Formula & Symmetry & Functional & Formation energy per phosphorus atom in the random phase approximation [eV] \\
\hline
MgNi3P2 & Amm2 & derived from the RPA on formation and cohesion (on r²SCAN's orbitals) & -1.42 \\